Relaxed structures from a DFT study of an O vacancy near the interface of amorphous SiO2 on monolayer MoS2

They can include metastable forms and reference structures, such as a clean host or a free molecule. Learned potentials proposed many of the starting structures, and made any amorphous part.

A reaction's end (H10Mo16O85S32Si41), relaxed in HSE06+D3(BJ):
184
Lattice="12.6898 0 0 0 10.9897 0 0 0 22.2049" pbc="T T T"
S 0.584 0.122 1.504
S 3.755 0.122 1.509
S 6.926 0.121 1.51
S 10.099 0.115 1.5
S 2.168 2.876 1.511
S 5.345 2.873 1.513
S 8.515 2.868 1.509
S 11.69 2.868 1.507
S 0.588 5.613 1.517
S 3.76 5.616 1.525
S 6.931 5.615 1.526
S 10.115 5.606 1.528
S 5.346 8.36 1.526
S 8.515 8.369 1.519
S 11.69 8.353 1.507
S 2.186 8.35 1.552
Mo 10.101 1.947 3.041
Mo 0.584 1.95 3.046
Mo 3.756 1.957 3.043
Mo 6.931 1.952 3.048
Mo 10.104 7.451 3.048
Mo 2.167 10.201 3.048
Mo 8.514 10.193 3.046
Mo 11.689 10.191 3.037
Mo 2.173 4.7 3.058
Mo 5.344 4.697 3.058
Mo 8.518 4.691 3.055
Mo 11.699 4.693 3.055
Mo 0.58 7.44 3.058
Mo 3.768 7.439 3.07
Mo 6.939 7.45 3.06
Mo 5.342 10.2 3.051
S 0.577 0.121 4.584
S 3.743 0.133 4.57
S 6.933 0.124 4.584
S 10.101 0.111 4.566
S 2.169 2.864 4.586
S 5.343 2.862 4.589
S 8.52 2.857 4.587
S 11.684 2.858 4.573
S 0.586 5.611 4.598
S 3.76 5.606 4.602
S 6.935 5.611 4.593
S 10.106 5.614 4.575
S 2.169 8.367 4.593
S 5.351 8.369 4.596
S 8.522 8.368 4.593
S 11.686 8.368 4.585
H 10.485 6.273 6.693
H 4.741 9.802 6.706
O 10.427 1.348 7.31
O 4.99 10.531 7.277
H 10.564 0.412 7.476
O 0.115 2.674 7.601
O 10.7 6.512 7.606
O 10.526 3.91 7.763
H 10.399 8.223 7.763
O 9.954 9.078 7.899
O 7.425 9.713 7.971
H 2.549 2.528 8.086
Si 11.246 2.507 8.057
Si 5.987 10.208 8.501
Si 10.599 5.261 8.646
Si 1.258 2.481 8.746
H 3.99 1.617 8.838
Si 8.63 9.047 8.815
O 8.171 7.592 9.316
O 6.168 0.575 9.365
O 5.369 9.043 9.441
O 0.906 1.039 9.47
O 9.224 5.265 9.483
O 11.906 5.342 9.589
O 11.334 2.275 9.677
O 5.794 3.19 9.67
O 6.523 5.618 9.72
Si 5.111 1.734 9.755
O 1.154 3.601 9.934
Si 8.002 6.176 10.023
O 8.846 9.904 10.158
Si 12.241 1.119 10.376
O 4.027 5.047 10.361
O 1.66 6.116 10.351
O 11.306 10.791 10.415
Si 5.559 4.564 10.476
Si 0.512 4.979 10.48
O 3.744 7.605 10.853
Si 4.65 8.912 10.869
Si 3.105 6.162 11.073
Si 9.821 10.76 11.074
O 9.203 1.27 11.194
O 3.688 10.185 11.153
O 4.606 1.614 11.292
O 8.081 6.098 11.638
O 0.004 1.464 11.887
O 10.552 6.057 12.034
O 5.779 8.853 12.037
O 5.846 4.422 12.071
O 0.145 4.981 12.079
Si 3.915 0.45 12.16
O 9.252 3.687 12.243
Si 8.705 2.177 12.434
O 7.086 2.212 12.489
Si 9.196 5.296 12.474
O 0.862 10.012 12.496
O 9.9 10.138 12.572
O 2.521 1.027 12.707
O 2.988 5.876 12.669
Si 0.976 0.608 12.845
Si 11.94 6.107 12.845
O 12.606 7.574 12.751
Si 6.145 3.315 13.2
Si 5.984 9.729 13.387
O 4.876 10.913 13.353
Si 0.762 8.732 13.475
O 7.457 10.346 13.486
O 9.177 1.356 13.77
O 2.249 8.15 13.773
Si 8.995 10.721 13.794
O 4.8 2.729 13.885
O 9.002 5.515 14.048
Si 2.781 6.647 14.071
O 0.491 0.85 14.359
O 11.56 5.881 14.409
O 6.987 3.911 14.458
O 5.778 8.793 14.671
O 4.192 6.705 14.873
O 0.11 9.278 14.867
O 1.66 5.922 15.005
Si 10.1 5.993 15.117
O 9.478 10.077 15.174
Si 4.225 2.832 15.395
O 2.979 3.821 15.411
O 9.573 7.462 15.518
Si 0.361 10.738 15.536
Si 4.97 7.858 15.692
O 3.745 1.383 15.896
Si 6.93 3.657 16.053
Si 1.903 4.774 16.12
Si 9.372 8.881 16.242
O 5.364 3.419 16.398
O 10.147 5.009 16.393
O 1.741 10.707 16.364
O 11.885 0.235 16.499
O 7.757 2.322 16.485
O 3.887 8.748 16.501
O 0.634 3.858 16.579
O 6.029 7.293 16.797
O 7.586 4.876 16.904
Si 2.77 0.768 17.019
O 7.938 9.052 17
O 10.592 8.944 17.274
O 2.482 5.441 17.485
Si 9.073 4.857 17.591
O 9.724 1.011 17.665
O 1.975 1.936 17.792
Si 11.294 0.769 17.894
Si 8.528 2.052 17.895
Si 0.724 2.962 17.949
Si 6.773 8.298 17.853
Si 3.967 9.334 18.009
O 3.671 10.923 18.061
O 12.071 2.139 18.278
O 9.192 3.455 18.377
O 5.54 9.191 18.46
O 9.38 6.049 18.605
O 0.059 8.38 18.672
Si 11.265 9.03 18.731
H 6.926 0.82 18.883
O 2.831 8.588 18.877
O 7.506 1.564 19.046
O 11.449 10.62 19.045
Si 2.171 5.198 19.072
O 1.09 3.977 19.155
O 7.532 7.715 19.15
Si 1.416 8.111 19.533
H 4.067 4.131 19.59
O 1.546 6.514 19.745
Si 8.992 7.201 19.663
O 10.205 8.286 19.719
O 3.53 4.867 19.882
O 1.149 8.903 20.908
O 8.831 6.644 21.162
H 8.01 6.21 21.401
H 1.741 8.764 21.653
